Relaxed structures from a DFT study of these cases:
- Mo(CO)6 adsorbed on a full inhibitor layer of butanoic acid (bound by nPrCOOH → C4H7O2* + ½ H2; 5.6 per nm²) on bare TiN(100)
- the reaction Mo(CO)6 → Mo(CO)5* + CO* at a full inhibitor layer of butanoic acid (bound by nPrCOOH → C4H7O2* + ½ H2; 5.6 per nm²) on bare TiN(100)
- the reaction [C4H7O2]* + Mo(CO)6 → [C4H7O2]Mo(CO)5* + CO at a full inhibitor layer of butanoic acid (bound by nPrCOOH → C4H7O2* + ½ H2; 5.6 per nm²) on bare TiN(100)
- Mo(CO)6 adsorbed on a full inhibitor layer of butanoic acid (bound by nPrCOOH → C4H7O2* + ½ H2; 5.6 per nm²), less one molecule per cell, on bare TiN(100)
- the reaction Mo(CO)6 → Mo(CO)5* + CO* at a full inhibitor layer of butanoic acid (bound by nPrCOOH → C4H7O2* + ½ H2; 5.6 per nm²), less one molecule per cell, on bare TiN(100)
- the reaction [C4H7O2]* + Mo(CO)6 → [C4H7O2]Mo(CO)5* + CO at a full inhibitor layer of butanoic acid (bound by nPrCOOH → C4H7O2* + ½ H2; 5.6 per nm²), less one molecule per cell, on bare TiN(100)

They can include metastable forms and reference structures, such as a clean host or a free molecule. Learned potentials proposed many of the starting structures, and made any amorphous part.

A slab (C42H63MoN80O24Ti80), relaxed in r2SCAN+rVV10 with the first 80 atoms held:
290
Lattice="13.3585 0 0 0 13.3585 0 0 0 32.5" pbc="T T F"
N 0 0 6
N 6.679 0 6
Ti 4.676 0.668 6
Ti 11.355 0.668 6
N 2.672 1.336 6
N 9.351 1.336 6
Ti 0.668 2.004 6
Ti 7.347 2.004 6
N 5.343 2.672 6
N 12.023 2.672 6
Ti 3.34 3.34 6
Ti 10.019 3.34 6
N 1.336 4.008 6
N 8.015 4.008 6
Ti 6.011 4.676 6
Ti 12.691 4.676 6
N 4.008 5.343 6
N 10.687 5.343 6
Ti 2.004 6.011 6
Ti 8.683 6.011 6
N 0 6.679 6
N 6.679 6.679 6
Ti 4.676 7.347 6
Ti 11.355 7.347 6
N 2.672 8.015 6
N 9.351 8.015 6
Ti 0.668 8.683 6
Ti 7.347 8.683 6
N 5.343 9.351 6
N 12.023 9.351 6
Ti 3.34 10.019 6
Ti 10.019 10.019 6
N 1.336 10.687 6
N 8.015 10.687 6
Ti 6.011 11.355 6
Ti 12.691 11.355 6
N 4.008 12.023 6
N 10.687 12.023 6
Ti 2.004 12.691 6
Ti 8.683 12.691 6
Ti 0 0 8.112
Ti 6.679 0 8.112
N 4.676 0.668 8.112
N 11.355 0.668 8.112
Ti 2.672 1.336 8.112
Ti 9.351 1.336 8.112
N 0.668 2.004 8.112
N 7.347 2.004 8.112
Ti 5.343 2.672 8.112
Ti 12.023 2.672 8.112
N 3.34 3.34 8.112
N 10.019 3.34 8.112
Ti 1.336 4.008 8.112
Ti 8.015 4.008 8.112
N 6.011 4.676 8.112
N 12.691 4.676 8.112
Ti 4.008 5.343 8.112
Ti 10.687 5.343 8.112
N 2.004 6.011 8.112
N 8.683 6.011 8.112
Ti 0 6.679 8.112
Ti 6.679 6.679 8.112
N 4.676 7.347 8.112
N 11.355 7.347 8.112
Ti 2.672 8.015 8.112
Ti 9.351 8.015 8.112
N 0.668 8.683 8.112
N 7.347 8.683 8.112
Ti 5.343 9.351 8.112
Ti 12.023 9.351 8.112
N 3.34 10.019 8.112
N 10.019 10.019 8.112
Ti 1.336 10.687 8.112
Ti 8.015 10.687 8.112
N 6.011 11.355 8.112
N 12.691 11.355 8.112
Ti 4.008 12.023 8.112
Ti 10.687 12.023 8.112
N 2.004 12.691 8.112
N 8.683 12.691 8.112
Ti 4.685 0.683 10.216
Ti 11.363 0.674 10.234
Ti 0.668 2.007 10.236
Ti 7.34 1.995 10.224
Ti 3.334 3.334 10.225
Ti 10.018 3.338 10.22
Ti 6.009 4.669 10.241
Ti 12.7 4.687 10.228
Ti 2.009 6.023 10.233
Ti 8.683 6.006 10.23
Ti 4.687 7.337 10.227
Ti 11.347 7.35 10.225
Ti 0.66 8.668 10.217
Ti 7.343 8.68 10.23
N 5.347 9.345 10.249
Ti 3.352 9.992 10.201
Ti 10.012 10.018 10.238
N 1.334 10.691 10.228
Ti 6.034 11.345 10.214
Ti 12.666 11.361 10.217
N 4.005 12.023 10.227
Ti 1.982 12.724 10.22
Ti 8.694 12.694 10.227
N 13.352 0.005 10.262
N 2.671 1.34 10.257
N 9.351 1.337 10.257
N 5.342 2.674 10.256
N 12.027 2.678 10.259
N 1.338 4.013 10.26
N 8.011 4.003 10.258
N 4.008 5.34 10.262
N 10.689 5.342 10.258
N -0.001 6.682 10.26
N 6.683 6.673 10.266
N 2.676 8.012 10.25
N 9.347 8.014 10.263
N 12.018 9.352 10.253
N 8.022 10.686 10.256
N 10.683 12.026 10.26
N 6.683 13.351 10.259
N 10.02 3.34 12.248
Ti 1.336 10.693 12.198
Ti 3.998 12.023 12.195
N 4.685 0.626 12.282
N 11.346 0.701 12.308
N 7.316 1.978 12.294
N 3.337 3.336 12.256
N 12.721 4.7 12.284
N 8.697 5.977 12.294
N 1.994 6.053 12.301
N 4.691 7.327 12.307
N 11.334 7.341 12.29
N 0.696 8.71 12.293
N 7.333 8.703 12.3
N 3.324 10.05 12.282
N 5.977 11.34 12.278
N 12.706 11.332 12.287
N 8.7 12.706 12.308
Ti 0 0.004 12.389
Ti 2.665 1.328 12.376
Ti 9.343 1.345 12.366
N 0.673 2.008 12.364
Ti 5.333 2.647 12.368
Ti 12.029 2.675 12.366
Ti 1.343 4.023 12.372
Ti 8 3.994 12.371
N 6.009 4.665 12.371
Ti 4.013 5.338 12.374
Ti 10.69 5.329 12.366
Ti 0.009 6.72 12.376
Ti 6.687 6.676 12.387
Ti 2.688 8.031 12.358
Ti 9.344 8.018 12.381
Ti 5.332 9.349 12.353
Ti 12.018 9.356 12.361
N 10.017 10.02 12.363
Ti 8.018 10.69 12.366
Ti 10.695 12.032 12.375
N 2.006 12.682 12.361
Ti 6.681 13.33 12.378
O 3.036 1.405 14.385
O 9.176 1.681 14.378
O 5.034 2.433 14.387
O 11.953 3.029 14.387
O 8.175 3.693 14.388
O 1.621 4.249 14.393
O 10.93 5.03 14.388
O 3.648 5.219 14.39
O 7.067 6.797 14.403
O 13.143 7.053 14.423
O 9.085 7.785 14.39
O 2.975 8.257 14.399
O 12.165 9.079 14.38
O 4.985 9.278 14.389
O 7.801 10.966 14.367
O 11.021 12.177 14.392
O 6.711 12.929 14.432
O 13.06 13.123 14.401
C 11.613 4.112 14.938
C 4.065 1.865 14.962
C 8.713 2.702 14.961
C 2.586 4.844 14.959
C 8.14 7.161 14.961
C 12.541 8.023 14.971
C 3.942 8.847 14.964
C 7.158 11.869 14.967
C 12.065 12.586 14.972
H 2.07 10.406 16.068
H 3.589 11.283 16.052
H 12.904 5.102 16.198
C 12.091 4.378 16.337
C 2.417 5.156 16.423
H 1.692 5.982 16.449
H 9.187 6.058 16.37
C 8.363 6.784 16.402
C 12.265 7.942 16.448
C 3.79 9.163 16.425
H 6.954 9.504 16.399
C 6.879 11.64 16.435
C 4.106 1.729 16.462
C 8.843 2.774 16.461
H 6.771 5.368 16.492
H 10.934 10.661 16.543
C 12.159 12.407 16.466
H 10.154 1.098 16.642
H 0.105 2.76 16.624
H 4.18 6.346 16.591
C 3.039 10.491 16.572
H 5.792 11.709 16.567
H 3.82 0.699 16.704
H 6.204 1.429 16.735
H 5.714 3.103 16.748
H 9.587 3.552 16.67
H 12.062 6.903 16.699
H 11.371 8.528 16.668
H 8.484 10.259 16.75
H 13.13 11.938 16.664
H 12.235 0.049 16.908
H 8.477 0.717 16.886
H 3.289 2.348 16.854
H 7.903 3.161 16.861
H 1.916 4.307 16.897
H 11.302 4.912 16.876
H 8.758 7.66 16.927
H 1.016 8.032 16.873
H 3.219 8.372 16.914
H 4.774 9.233 16.893
H 10.081 12.132 16.919
C 7.415 10.319 16.966
H 7.289 12.486 16.997
C 9.241 1.465 17.116
C 5.428 2.109 17.099
H 11.836 2.402 17.143
C 12.595 3.189 17.131
H 4.389 4.712 17.144
C 7.154 6.19 17.102
H 6.354 6.937 17.133
C 11.026 11.607 17.082
C 3.687 5.551 17.153
H 0.162 9.53 17.186
C 0.088 8.442 17.284
O 1.296 0.749 17.946
C 2.843 10.855 18.034
H 2.26 11.769 18.135
H 8.284 4.974 18.501
C 7.479 5.715 18.511
C 7.165 10.154 18.458
H 3.803 11.008 18.534
C 9.424 1.593 18.62
C 5.349 2.076 18.618
C 12.93 3.613 18.556
H 0.355 4.377 18.57
C 3.41 5.986 18.585
H 2.706 6.823 18.614
H 2.315 10.059 18.566
C 11.253 11.364 18.567
C 13.297 8.043 18.745
H 6.098 10.184 18.694
H 12.174 10.801 18.736
H 13.284 6.955 18.846
H 7.555 9.202 18.824
H 10.227 2.294 18.864
H 5.122 1.07 18.979
H 4.564 2.747 18.983
H 6.611 5.253 18.987
H 10.432 10.799 19.015
H 7.646 10.953 19.03
C 1.336 0.599 19.077
H 9.672 0.633 19.077
H 8.514 1.962 19.101
H 6.287 2.389 19.081
H 12.054 4.039 19.054
H 4.324 6.304 19.091
H 7.806 6.542 19.147
H 11.344 12.308 19.114
H 13.273 2.776 19.163
H 2.971 5.175 19.171
H 12.363 8.425 19.164
H 0.756 8.426 19.359
O 4.419 12.646 20.927
O 0.459 10.695 20.956
C 0.793 11.786 21
C 3.355 13.057 20.989
Mo 1.421 0.38 21.117
C 2.075 2.325 21.238
C 12.82 0.988 21.263
O 11.727 1.308 21.343
O 2.439 3.406 21.293
C 1.514 0.226 23.165
O 1.567 0.151 24.302

A slab (C42H63MoN80O24Ti80), relaxed in r2SCAN+rVV10 with the first 80 atoms held:
290
Lattice="13.3585 0 0 0 13.3585 0 0 0 32.5" pbc="T T F"
N 0 0 6
N 6.679 0 6
Ti 4.676 0.668 6
Ti 11.355 0.668 6
N 2.672 1.336 6
N 9.351 1.336 6
Ti 0.668 2.004 6
Ti 7.347 2.004 6
N 5.343 2.672 6
N 12.023 2.672 6
Ti 3.34 3.34 6
Ti 10.019 3.34 6
N 1.336 4.008 6
N 8.015 4.008 6
Ti 6.011 4.676 6
Ti 12.691 4.676 6
N 4.008 5.343 6
N 10.687 5.343 6
Ti 2.004 6.011 6
Ti 8.683 6.011 6
N 0 6.679 6
N 6.679 6.679 6
Ti 4.676 7.347 6
Ti 11.355 7.347 6
N 2.672 8.015 6
N 9.351 8.015 6
Ti 0.668 8.683 6
Ti 7.347 8.683 6
N 5.343 9.351 6
N 12.023 9.351 6
Ti 3.34 10.019 6
Ti 10.019 10.019 6
N 1.336 10.687 6
N 8.015 10.687 6
Ti 6.011 11.355 6
Ti 12.691 11.355 6
N 4.008 12.023 6
N 10.687 12.023 6
Ti 2.004 12.691 6
Ti 8.683 12.691 6
Ti 0 0 8.112
Ti 6.679 0 8.112
N 4.676 0.668 8.112
N 11.355 0.668 8.112
Ti 2.672 1.336 8.112
Ti 9.351 1.336 8.112
N 0.668 2.004 8.112
N 7.347 2.004 8.112
Ti 5.343 2.672 8.112
Ti 12.023 2.672 8.112
N 3.34 3.34 8.112
N 10.019 3.34 8.112
Ti 1.336 4.008 8.112
Ti 8.015 4.008 8.112
N 6.011 4.676 8.112
N 12.691 4.676 8.112
Ti 4.008 5.343 8.112
Ti 10.687 5.343 8.112
N 2.004 6.011 8.112
N 8.683 6.011 8.112
Ti 0 6.679 8.112
Ti 6.679 6.679 8.112
N 4.676 7.347 8.112
N 11.355 7.347 8.112
Ti 2.672 8.015 8.112
Ti 9.351 8.015 8.112
N 0.668 8.683 8.112
N 7.347 8.683 8.112
Ti 5.343 9.351 8.112
Ti 12.023 9.351 8.112
N 3.34 10.019 8.112
N 10.019 10.019 8.112
Ti 1.336 10.687 8.112
Ti 8.015 10.687 8.112
N 6.011 11.355 8.112
N 12.691 11.355 8.112
Ti 4.008 12.023 8.112
Ti 10.687 12.023 8.112
N 2.004 12.691 8.112
N 8.683 12.691 8.112
Ti 4.679 0.678 10.214
Ti 11.365 0.675 10.234
Ti 0.675 2.006 10.242
Ti 7.345 1.996 10.213
N 5.344 2.674 10.242
Ti 3.334 3.339 10.22
Ti 10.022 3.34 10.217
Ti 6.011 4.674 10.231
Ti 12.699 4.677 10.229
Ti 2.003 6.022 10.228
Ti 8.683 6.009 10.226
Ti 4.687 7.345 10.226
Ti 11.35 7.346 10.221
N 2.674 8.013 10.248
Ti 0.667 8.696 10.244
Ti 7.344 8.682 10.234
Ti 3.325 10.005 10.226
Ti 10.011 10.022 10.238
N 1.334 10.692 10.199
Ti 6.026 11.338 10.221
Ti 12.695 11.353 10.245
N 4.003 12.021 10.24
Ti 1.977 12.697 10.248
Ti 8.688 12.691 10.224
N 13.355 0.005 10.266
N 2.672 1.335 10.266
N 9.354 1.336 10.252
N 12.03 2.675 10.264
N 1.338 4.012 10.26
N 8.013 4.004 10.254
N 4.009 5.344 10.259
N 10.69 5.342 10.255
N 6.683 6.677 10.263
N 13.356 6.683 10.26
N 9.347 8.016 10.261
N 5.341 9.347 10.261
N 12.017 9.353 10.254
N 8.018 10.686 10.26
N 10.688 12.026 10.258
N 6.679 13.35 10.253
N 10.021 3.34 12.244
Ti 3.997 12.021 12.224
N 4.691 0.63 12.274
N 11.347 0.703 12.31
N 7.322 1.982 12.274
Ti 5.346 2.662 12.34
N 3.344 3.338 12.251
N 12.718 4.693 12.291
N 1.995 6.05 12.288
N 8.696 5.977 12.288
N 4.695 7.326 12.302
N 11.328 7.329 12.276
N 0.674 8.67 12.298
N 7.332 8.705 12.306
N 3.345 10.036 12.289
Ti 1.329 10.685 12.291
N 5.976 11.338 12.292
N 12.676 11.346 12.294
N 8.7 12.709 12.298
Ti 0.006 0.019 12.382
Ti 2.687 1.328 12.396
Ti 9.342 1.343 12.355
N 0.68 2.013 12.38
Ti 12.024 2.679 12.383
Ti 1.346 4.021 12.372
Ti 8.003 3.997 12.362
N 6.013 4.668 12.359
Ti 4.023 5.333 12.371
Ti 10.689 5.326 12.365
Ti 0.002 6.72 12.386
Ti 6.687 6.676 12.382
Ti 2.688 8.016 12.356
Ti 9.339 8.015 12.377
Ti 11.997 9.346 12.363
Ti 5.315 9.351 12.388
N 10.008 10.023 12.36
Ti 8.013 10.693 12.375
Ti 10.706 12.035 12.37
N 2.013 12.705 12.368
Ti 6.677 13.339 12.363
O 9.169 1.686 14.349
O 5.137 2.454 14.331
O 3.166 1.391 14.424
O 11.916 3.026 14.423
O 8.177 3.7 14.382
O 1.641 4.296 14.367
O 10.901 5.028 14.389
O 3.693 5.207 14.384
O 7.067 6.783 14.401
O 9.081 7.779 14.381
O 2.976 8.134 14.354
O 12.021 9.007 14.351
C 1.176 10.338 14.391
O 7.803 11.006 14.384
O 11.045 12.205 14.411
O 6.743 12.99 14.395
O 13.085 13.164 14.429
O 13.103 7.042 14.457
O 4.953 9.196 14.475
C 4.245 1.804 14.944
C 8.726 2.71 14.944
C 2.613 4.864 14.947
C 11.572 4.116 14.964
C 8.14 7.152 14.955
C 12.452 7.992 14.98
C 3.954 8.626 14.999
C 7.205 11.953 14.965
C 12.094 12.604 14.978
O 3.321 11.963 15.399
O 1.037 10.015 15.477
H 13.117 4.711 16.133
C 2.551 12.232 16.206
C 12.082 4.425 16.348
C 4.519 1.492 16.392
O 1.316 2.292 16.377
C 8.907 2.767 16.437
C 2.444 5.212 16.396
H 9.205 6.075 16.373
H 2.244 6.288 16.402
C 8.37 6.788 16.398
C 12.096 7.953 16.443
H 10.838 10.745 16.414
C 6.989 11.834 16.448
H 4.607 0.406 16.47
H 6.625 1.634 16.512
H 6.838 5.312 16.53
H 11.215 7.303 16.502
C 3.867 8.411 16.491
C 12.207 12.358 16.471
H 8.798 0.647 16.579
H 10.409 1.271 16.644
H 5.82 3.178 16.554
H 9.61 3.584 16.619
H 4.294 7.41 16.634
H 5.907 11.714 16.587
H 13.127 11.736 16.577
H 11.576 5.321 16.706
H 2.808 8.321 16.74
H 11.75 8.949 16.721
H 1.551 4.717 16.768
H 7.356 9.743 16.751
H 8.781 10.714 16.802
C 1.295 1.269 16.878
C 5.767 2.156 16.936
H 7.974 3.105 16.885
H 4.53 5.359 16.902
H 8.747 7.676 16.916
H 7.229 12.797 16.91
C 9.398 1.448 17.016
H 3.64 1.758 16.979
H 12.334 2.385 16.976
H 10.152 12.239 16.985
H 12.341 13.336 16.954
C 7.175 6.179 17.104
H 0.166 6.493 17.099
H 6.349 6.896 17.086
H 5.564 9.567 17.057
C 7.741 10.697 17.119
C 11.033 11.601 17.064
H 3.802 3.82 17.283
C 3.624 4.896 17.3
H 0.674 8.145 17.344
C 12.058 3.342 17.419
C 13.172 7.475 17.404
C 4.558 9.386 17.423
H 4.038 10.349 17.404
H 11.042 3.23 17.786
Mo 1.323 12.767 17.755
H 0.639 3.693 18.35
C 9.353 1.355 18.535
C 5.82 2.153 18.457
C 7.497 5.791 18.54
C 1.381 10.896 18.545
C 11.237 11.152 18.5
C 12.941 3.671 18.615
H 8.311 5.061 18.577
H 12.139 10.546 18.599
C 7.63 10.796 18.633
C 3.356 5.344 18.73
H 6.654 2.754 18.826
H 3.122 6.409 18.77
C 12.655 7.423 18.834
C 4.6 8.851 18.849
H 10.395 10.547 18.838
C 2.925 13.085 18.797
H 9.847 0.445 18.884
H 5.924 1.144 18.859
H 8.326 1.329 18.9
H 4.904 2.572 18.882
H 11.787 6.761 18.912
H 5.222 7.953 18.911
H 6.59 10.905 18.945
H 9.849 2.198 19.022
H 12.686 4.649 19.03
H 6.633 5.347 19.038
O 1.456 9.864 19.04
H 8.169 11.673 19.003
H 7.809 6.66 19.125
H 8.038 9.916 19.135
H 2.505 4.807 19.155
H 12.342 8.409 19.181
H 3.602 8.586 19.2
H 11.332 11.997 19.185
C 0.286 0.062 19.391
H 12.812 2.934 19.41
H 4.216 5.166 19.377
H 0.062 7.059 19.522
H 5.004 9.586 19.546
O 3.868 13.198 19.454
O 13.158 0.446 20.355

A slab (C42H63MoN80O24Ti80), relaxed in r2SCAN+rVV10 with the first 80 atoms held:
290
Lattice="13.3585 0 0 0 13.3585 0 0 0 32.5" pbc="T T F"
N 0 0 6
N 6.679 0 6
Ti 4.676 0.668 6
Ti 11.355 0.668 6
N 2.672 1.336 6
N 9.351 1.336 6
Ti 0.668 2.004 6
Ti 7.347 2.004 6
N 5.343 2.672 6
N 12.023 2.672 6
Ti 3.34 3.34 6
Ti 10.019 3.34 6
N 1.336 4.008 6
N 8.015 4.008 6
Ti 6.011 4.676 6
Ti 12.691 4.676 6
N 4.008 5.343 6
N 10.687 5.343 6
Ti 2.004 6.011 6
Ti 8.683 6.011 6
N 0 6.679 6
N 6.679 6.679 6
Ti 4.676 7.347 6
Ti 11.355 7.347 6
N 2.672 8.015 6
N 9.351 8.015 6
Ti 0.668 8.683 6
Ti 7.347 8.683 6
N 5.343 9.351 6
N 12.023 9.351 6
Ti 3.34 10.019 6
Ti 10.019 10.019 6
N 1.336 10.687 6
N 8.015 10.687 6
Ti 6.011 11.355 6
Ti 12.691 11.355 6
N 4.008 12.023 6
N 10.687 12.023 6
Ti 2.004 12.691 6
Ti 8.683 12.691 6
Ti 0 0 8.112
Ti 6.679 0 8.112
N 4.676 0.668 8.112
N 11.355 0.668 8.112
Ti 2.672 1.336 8.112
Ti 9.351 1.336 8.112
N 0.668 2.004 8.112
N 7.347 2.004 8.112
Ti 5.343 2.672 8.112
Ti 12.023 2.672 8.112
N 3.34 3.34 8.112
N 10.019 3.34 8.112
Ti 1.336 4.008 8.112
Ti 8.015 4.008 8.112
N 6.011 4.676 8.112
N 12.691 4.676 8.112
Ti 4.008 5.343 8.112
Ti 10.687 5.343 8.112
N 2.004 6.011 8.112
N 8.683 6.011 8.112
Ti 0 6.679 8.112
Ti 6.679 6.679 8.112
N 4.676 7.347 8.112
N 11.355 7.347 8.112
Ti 2.672 8.015 8.112
Ti 9.351 8.015 8.112
N 0.668 8.683 8.112
N 7.347 8.683 8.112
Ti 5.343 9.351 8.112
Ti 12.023 9.351 8.112
N 3.34 10.019 8.112
N 10.019 10.019 8.112
Ti 1.336 10.687 8.112
Ti 8.015 10.687 8.112
N 6.011 11.355 8.112
N 12.691 11.355 8.112
Ti 4.008 12.023 8.112
Ti 10.687 12.023 8.112
N 2.004 12.691 8.112
N 8.683 12.691 8.112
Ti 4.679 0.681 10.214
Ti 11.366 0.671 10.234
Ti 0.674 2.003 10.24
Ti 7.346 1.996 10.214
N 5.344 2.675 10.242
Ti 3.334 3.34 10.219
Ti 10.019 3.338 10.216
Ti 6.01 4.673 10.235
Ti 12.701 4.679 10.224
N 10.689 5.342 10.25
Ti 2.005 6.023 10.231
Ti 8.681 6.008 10.227
Ti 4.686 7.342 10.229
Ti 11.35 7.349 10.221
Ti 0.669 8.696 10.247
Ti 7.347 8.68 10.231
Ti 3.323 10.004 10.223
Ti 10.012 10.022 10.238
N 1.333 10.692 10.202
Ti 6.028 11.34 10.216
Ti 12.695 11.354 10.248
N 4.002 12.022 10.236
Ti 1.974 12.698 10.248
Ti 8.689 12.692 10.224
N 13.354 0.004 10.273
N 2.671 1.335 10.265
N 9.354 1.335 10.252
N 12.029 2.674 10.259
N 1.338 4.012 10.257
N 8.012 4.004 10.257
N 4.008 5.344 10.263
N -0.001 6.685 10.26
N 6.681 6.675 10.264
N 2.674 8.013 10.255
N 9.347 8.016 10.263
N 5.342 9.347 10.253
N 12.018 9.353 10.256
N 8.02 10.686 10.259
N 10.689 12.025 10.259
N 6.68 13.351 10.253
N 3.343 3.339 12.244
N 10.02 3.339 12.241
Ti 3.997 12.024 12.214
N 4.688 0.631 12.275
N 11.348 0.702 12.311
N 7.323 1.981 12.279
Ti 5.348 2.662 12.341
N 12.72 4.696 12.278
N 1.993 6.047 12.301
N 8.695 5.977 12.29
N 4.693 7.324 12.303
N 11.327 7.331 12.275
N 0.678 8.673 12.303
N 7.333 8.703 12.3
N 3.345 10.04 12.285
Ti 1.334 10.688 12.297
N 5.977 11.339 12.284
N 12.678 11.346 12.301
N 8.699 12.707 12.3
Ti 0.002 0.014 12.403
Ti 2.681 1.331 12.397
Ti 9.342 1.341 12.358
N 0.677 2.01 12.374
Ti 12.024 2.677 12.368
Ti 1.339 4.018 12.369
Ti 8.008 3.992 12.372
N 6.013 4.666 12.364
Ti 4.011 5.331 12.381
Ti 10.688 5.334 12.351
Ti 0.009 6.72 12.385
Ti 6.684 6.671 12.385
Ti 2.692 8.024 12.369
Ti 9.334 8.016 12.384
Ti 12 9.345 12.366
Ti 5.324 9.359 12.37
N 10.008 10.021 12.363
Ti 8.016 10.693 12.374
Ti 10.704 12.035 12.375
N 2.014 12.708 12.371
Ti 6.678 13.336 12.365
O 5.136 2.451 14.33
O 3.132 1.445 14.41
O 9.185 1.668 14.358
O 11.931 3.053 14.384
O 8.204 3.686 14.398
O 1.623 4.216 14.372
O 10.906 5.053 14.359
O 3.658 5.169 14.396
O 7.058 6.768 14.414
O 13.111 7.037 14.447
O 9.065 7.775 14.385
O 3.031 8.143 14.393
O 12.026 9.001 14.358
O 5.01 9.21 14.406
C 1.18 10.386 14.415
O 7.791 10.987 14.386
O 11.019 12.212 14.403
O 6.728 12.969 14.394
O 13.062 13.15 14.468
C 4.224 1.82 14.933
C 11.582 4.139 14.925
C 8.754 2.694 14.958
C 2.599 4.772 14.962
C 8.136 7.131 14.962
C 12.441 7.973 14.974
C 4.068 8.579 14.975
C 7.175 11.924 14.963
C 12.054 12.607 15.003
O 1.008 10.091 15.502
O 2.974 12.176 15.69
H 12.866 5.112 16.191
C 12.029 4.418 16.325
H 9.317 6.137 16.341
H 10.756 10.72 16.31
C 4.467 1.489 16.375
C 2.432 5.039 16.43
C 8.402 6.741 16.393
C 12.045 7.877 16.423
C 4.205 8.312 16.447
C 6.926 11.805 16.442
H 4.463 0.401 16.453
H 10.276 1.082 16.521
H 6.586 1.528 16.455
C 8.953 2.749 16.453
H 7.044 5.1 16.469
H 2.054 6.069 16.462
H 11.27 7.104 16.453
C 12.091 12.358 16.507
H 9.706 3.521 16.641
H 5.223 7.947 16.601
H 5.846 11.929 16.588
C 2.3 12.373 16.594
H 0.021 2.817 16.743
H 5.852 3.092 16.693
H 3.508 7.522 16.718
H 11.56 8.813 16.7
H 13.023 11.78 16.678
H 8.618 0.677 16.796
H 1.636 4.399 16.813
H 11.247 4.994 16.829
H 4.486 5.505 16.817
H 6.83 9.687 16.769
H 8.449 10.334 16.771
H 3.599 1.83 16.937
H 8.039 3.128 16.909
H 8.678 7.648 16.944
H 9.995 12.166 16.903
H 7.366 12.687 16.919
C 9.379 1.418 17.046
C 5.756 2.035 16.951
H 4.621 10.343 17.023
C 10.894 11.553 17.003
H 12.181 13.335 17.009
H 11.715 2.429 17.058
C 7.307 5.96 17.091
H 0.291 6.617 17.089
C 7.43 10.537 17.109
C 12.455 3.224 17.156
H 6.403 6.568 17.157
H 2.944 9.872 17.212
H 4.017 3.897 17.307
C 3.683 4.934 17.286
C 3.971 9.526 17.343
C 13.151 7.53 17.41
H 0.555 8.313 17.4
C 1.568 1.346 18.224
Mo 1.17 12.721 18.278
O 1.963 2.407 18.42
C 11.031 11.037 18.425
C 9.606 1.45 18.549
C 5.811 1.841 18.459
H 8.636 4.926 18.468
C 7.721 5.526 18.49
H 11.928 10.426 18.536
C 12.606 3.622 18.619
C 7.381 10.676 18.624
H 5.817 0.781 18.729
C 3.424 5.408 18.708
H 3.013 6.42 18.716
H 10.177 10.413 18.694
H 10.375 2.173 18.827
H 0.051 4.349 18.755
H 11.851 6.543 18.831
C 12.598 7.34 18.815
C 4.223 9.183 18.804
H 9.924 0.473 18.918
H 4.939 2.292 18.943
H 6.699 2.302 18.892
H 5.222 8.762 18.938
C 1.084 10.771 18.876
H 11.684 4.083 18.985
H 6.943 4.925 18.967
H 6.375 10.926 18.969
H 8.045 11.478 18.959
H 8.696 1.72 19.086
H 7.913 6.39 19.132
H 7.687 9.757 19.13
H 2.704 4.759 19.211
H 12.117 8.249 19.181
H 3.501 8.45 19.165
H 11.088 11.846 19.156
H 12.82 2.767 19.261
H 4.339 5.417 19.303
O 1.142 9.757 19.41
H 4.142 10.064 19.443
C 2.767 12.723 19.36
H 0.028 7.077 19.523
C 13.352 13.151 19.892
O 3.731 12.713 19.996
O 12.729 0.066 20.813
